Computed values

With optB88-vdW//rev-vdW-DF2, we obtain for CH2NH/Mo(321) (remark: the same calculation in rev-vdW-DF2 missed its lab check on binding energies) a harmonic free energy of adsorption at 10 Pa (200 °C) of -1.29 eV, a harmonic free energy of adsorption at 10 Pa (300 °C) of -1.03 eV and a harmonic free energy of adsorption at 10 Pa (400 °C) of -0.76 eV.
With r2SCAN+rVV10//rev-vdW-DF2, we obtain for SiF2(CH3)2/Ru(0001) (remark: the same calculation in rev-vdW-DF2 missed its lab check on binding energies) a harmonic free energy of adsorption at 10 Pa (200 °C) of 0.59 eV, a harmonic free energy of adsorption at 10 Pa (300 °C) of 0.82 eV and a harmonic free energy of adsorption at 10 Pa (400 °C) of 1.05 eV.
With rev-vdW-DF2, we obtain for MoOCl4 on (110)-oriented tetragonal MoSi2 with a mixed Mo/Si terminating layer (remark: this method missed its lab check on binding energies) a harmonic free energy of adsorption at 10 Pa (200 °C) of -3.56 eV, a harmonic free energy of adsorption at 10 Pa (300 °C) of -3.28 eV and a harmonic free energy of adsorption at 10 Pa (400 °C) of -3.01 eV.